Formula & Space group & System & Theory & Result \\
\hline
Bi$_{3}$InTa$_{4}$O$_{16}$ & #1 & - & DFT-r2SCAN & phonon thermal conductivity κ$_{ph}$ in the direction where it is highest, from the Boltzmann equation with r2SCAN at 300 K 1.87 W/m-K \\
Mg$_{4}$Te$_{3}$Se & #115 & - & r2SCAN+rVV10 & average volume per atom 31.4 Å^3/atom \\
rock-salt YS & Fm-3m & - & DFT-r2SCAN & width of the transparency window above the lowest plasmon 0.00 eV; spectral bandwidth of optical hyperbolicity 0.00 eV; chroma C* 30; lightness in CIE L*a*b* colour space 91; colour coordinate a* -5; CIELAB b* 29 \\
YInS3 & Pnma & temperature: 300 & DFT-r2SCAN & lattice thermal conductivity along [001] at 300 K obtained by solving the BTE with r2SCAN force constants 1.15 W/m-K \\
β-brass (CuZn) & - & - & DFT-r2SCAN & magnetic moment per atom 0.00 μ_B/atom \\
Nd$_{11}$Au$_{4}$In$_{9}$ & #65 & - & DFT-r2SCAN & crystallographic density D$_{x}$ 8.63 g/cm³; E$_{compound}$ − E$_{competing}$ phases -9 meV/atom; electronic DOS g(E$_{F}$) 0.64 per eV per atom \\
GdHfB$_{4}$ & #191 & - & DFT-r2SCAN & average volume per atom 11.1 Å^3/atom \\
Fe2Al3 & I4/mmm & - & DFT-r2SCAN & crystallographic density D$_{x}$ 5.15 g/cm³; E$_{compound}$ − E$_{competing}$ phases 56 meV/atom; cohesive energy (E$_{coh}$) 4.22 eV per atom; electronic DOS g(E$_{F}$) 0.54 per eV per atom \\